Computed values

When AgCuCr2Se4 (silver copper chromium selenide) (#8) (+2% biaxial strain parallel to (001)) is calculated with DFT-PBE, the largest spin moment on one atom is 2.742 μB. We ran r2SCAN+rVV10 on H2MnO2 (#12) and found that its largest spin moment on one atom is 4.247 μB. Experiment gives H2MnO2 (trigonal, P-3m1) an ordered moment of 4.9 μB (for Mn, 4.2 K). We ran DFT-r2SCAN on Li2AgVF6 (lithium silver vanadium fluoride) (#14) and found that its largest spin moment on one atom is 1.860 μB. When Fe2SO4 (#14) is calculated with PBE+U, the largest spin moment on one atom is 3.750 μB. We ran rev-vdW-DF2 on CoSnO3 (cobalt tin oxide) (#148) (remark: not the ground state) and found that its largest spin moment on one atom is 2.533 μB. When HgFeAl4Se8 (mercury iron aluminum selenide) (#216) (+0.75% biaxial strain parallel to (001)) is calculated with DFT-PBEsol, the largest spin moment on one atom is 3.238 μB, the energy relative to the unstrained cell is 0.548 meV/atom and the mean in-plane stress, positive in tension is 0.563 GPa. We ran vdW-DF on Li2MnO2 (lithium manganese oxide) (#164) and found that its largest spin moment on one atom is 4.556 μB. We ran DFT-r2SCAN on Li4Cu2Mn3F18 (lithium copper manganese fluoride) (#5) and found that its largest spin moment on one atom is 3.730 μB. We ran DFT-PBE on CaCo4O8 (calcium cobalt oxide) (#166) (under uniaxial strain of +2% in the [0001] direction, other dimensions fixed) and found that its largest spin moment on one atom is 0.427 μB. When EuPdPtAs2 (P4/nmm) (-1.5% biaxial strain in the (001) plane) is calculated with DFT-PBE, the largest spin moment on one atom is 6.495 μB, the energy relative to the unstrained cell is 2.649 meV/atom and the mean in-plane stress, positive in tension is -1.237 GPa. We ran PBE+U on Gd5Pb3Sn (P63/mcm) and found that its largest spin moment on one atom is 7.120 μB. When MnZnO2 (manganese zinc oxide) (#1) is calculated with DFT-HSE06, the largest spin moment on one atom is 4.014 μB.